B2GP-PLYP-D3(BJ)//ωB97X-D3(BJ) run on the gas-phase dissociative electron attachment e⁻ + BBr3(SMe2) → BBr2(SMe2) + Br⁻ (remark: not checked against measurements) finished: thermochemical threshold at 0 K = 0.70 eV
PBE0-D3(BJ)//ωB97X-D3(BJ) run on gas-phase dissociative ionization e⁻ + RhCp(OH2) → Rh(OH2)⁺ + Cp + 2 e⁻ (remark: not checked against measurements; a structure keeps a stray imaginary mode) finished: thermochemical threshold at 0 K = 9.62 eV